DFT results

Calculations on NaCsBr2 in P4/nmm, tetragonal (biaxial ε_∥ = -1.5%, (001) plane) with DFT-r2SCAN yield a calculated band gap E_g of 4.71 eV.